When a Ti-for-Sc substitution in Ga$_3$RuSc$_3$Ge$_2$ [P31m, No. 157] (site fraction 1/9) is calculated with optB88-vdW (remark: doubtful: it includes the strain energy of another functional's geometry), the substitutional energy is 0.96 eV. When an As-for-Ge substitution in SnGeSi$_6$ [P3m1, No. 156] (site fraction 1/4) is calculated with N12 (remark: doubtful: it includes the strain energy of another functional's geometry), the substitutional energy is 0.45 eV. When a Bi-for-Pt substitution in cooperite (PtS) (site fraction 1/16) is calculated with LDA (remark: doubtful: it includes the strain energy of another functional's geometry), the substitutional energy is 1.31 eV. We ran PBEsol on Bi substituting for Zn in ZnN6 [C2] (1 in 6) and found that its substitutional energy is 2.39 eV. We ran PBEsol on Cd substituting for Ta (6-fold site) in Ta3B2 [P4/mbm] (1 in 24) and found that its substitutional energy is 4.75 eV. When Pb substituting for Co in Heusler NbCo2Al [Fm-3m] (1 in 16) is calculated with PBEsol, the substitutional energy is 4.26 eV. When a Ge-for-Al substitution (site 4 of 4) in Al$_2$InP$_3$ [P3m1, No. 156] (site fraction 1/16) is calculated with HSE06 (remark: doubtful: it includes the strain energy of another functional's geometry), the substitutional energy is 2.16 eV. When an Au-for-Nb substitution (site 2 of 2) in IrNb [Pmma, No. 51] (site fraction 1/12) is calculated with PBEsol, the substitutional energy is 1.09 eV. When an Er-for-Au substitution in L10 CuAu (site fraction 1/16) is calculated with PBEsol (remark: doubtful), the substitutional energy is -0.66 eV. When a Lu-for-Pt substitution in 1T-PtSe$_2$ [P$\bar{3}$m1, No. 164] (site fraction 1/9) is calculated with LDA (remark: doubtful: it includes the strain energy of another functional's geometry), the substitutional energy is -1.74 eV. We ran PBEsol on Ba substituting for Y in A-type Y2O3 [P-3m1] (1 in 18) and found that its substitutional energy is 5.21 eV. We ran PBEsol on an Ag-for-Mn substitution in PtCo$_3$Fe$_3$Mn [P4mm, No. 99] (site fraction 1/4) (remark: not the ground state) and found that its substitutional energy is 1.07 eV. We ran HSE06+D3(BJ) on Te substituting for Se (site 3 of 4) in Mo3ReS4Se4 [P3m1] (1 in 12) and found that its substitutional energy is 0.81 eV. When a Mn-for-Ir substitution in In$_5$IrCe [P4/mmm, No. 123] (site fraction 1/4) is calculated with TM (remark: doubtful: it includes the strain energy of another functional's geometry), the substitutional energy is 1.39 eV. We ran PBEsol on Ta substituting for Zr (14-fold site) in Zr9Mo4O3 [P63/mmc] (1 in 18) and found that its substitutional energy is 0.71 eV. When Sr substituting for K (site 1 of 2) in K2PbZrSe4 [P2/m] (1 in 8) is calculated with r²SCAN, the substitutional energy is -0.55 eV. We ran MACE-MPA-0 (machine-learned potential) on a Si-for-Sn substitution (site 2 of 2) in SnGe$_5$ [P1, No. 1] (site fraction 1/6) and found that its substitutional energy is 0.01 eV. We ran r²SCAN on Hf substituting for Sc in ScBiO4 [Cmmm] (1 in 4) (remark: doubtful) and found that its substitutional energy is -1.26 eV. When a Na-for-Al substitution in tetragonal AlPt$_3$ [P4/mbm, No. 127] (site fraction 1/8) is calculated with r²SCAN, the substitutional energy is 2.83 eV. When an Al-for-Si substitution (site 1 of 3) in GaSr$_4$Si$_3$ [Pmm2, No. 25] (site fraction 1/12) is calculated with PBEsol, the substitutional energy is 0.57 eV. When a Zn-for-Ga substitution in Al$_2$GaSb$_3$ [P2, No. 3] (site fraction 1/4) is calculated with N12 (remark: doubtful: it includes the strain energy of another functional's geometry), the substitutional energy is 0.62 eV. We ran r²SCAN on a Pd-for-vanadium substitution in Ir$_3$V [Pm$\bar{3}$m, No. 221] (site fraction 1/8) and found that its substitutional energy is 2.81 eV. We ran r²SCAN on Si substituting for Al (next to 2 Al and 6 Au) in La2Au7Al3 [P2/m] (1 in 6) and found that its substitutional energy is 0.74 eV. We ran PET-OMat-S (machine-learned potential) on an Au-for-In substitution in InNi$_3$ [P6$_3$/mmc, No. 194] (site fraction 1/6) and found that its substitutional energy is 0.70 eV. We ran PBEsol on a Pt-for-Cu substitution in Cu$_2$B$_2$S$_3$Se [C2, No. 5] (site fraction 1/8) and found that its substitutional energy is 1.44 eV. We ran r²SCAN+D3(BJ) on a C-for-N substitution (site 1 of 6) in AlInSc$_4$N$_6$ [Pmm2, No. 25] (site fraction 1/24) and found that its substitutional energy is 3.97 eV. When I substituting for Te (site 3 of 4) in TaMo3S4Te4 [Pm] (1 in 8) is calculated with vdW-DF2 (remark: doubtful: it includes the strain energy of another functional's geometry), the substitutional energy is -0.39 eV. We ran PBEsol on a Mo-for-Ti substitution (site 2 of 4) in AlCu$_3$Ti$_4$ [P4mm, No. 99] (site fraction 1/16) and found that its substitutional energy is 0.95 eV. We ran r²SCAN+rVV10 on Ru substituting for Fe in SrSc2FeO6 [R-3] (1 in 4) (remark: doubtful: the cells may differ in a second way, such as a distortion that only some of them made, so their differences needn't come from the stated change) and found that its substitutional energy is -0.44 eV. We ran PET-OMat-S (machine-learned potential) on a Co-for-Ir substitution in Ir$_3$Cr [Pm$\bar{3}$m, No. 221] (site fraction 1/24) and found that its substitutional energy is 0.39 eV. When B substituting for S in Bi3Te2S [P-3m1] (1 in 6) is calculated with mBEEF (remark: doubtful: it includes the strain energy of another functional's geometry), the substitutional energy is 4.34 eV. When a Zn-for-Tl substitution in TlTe [C2/c, No. 15] (site fraction 1/16) is calculated with HSE06 (remark: doubtful: it includes the strain energy of another functional's geometry), the substitutional energy is -0.16 eV.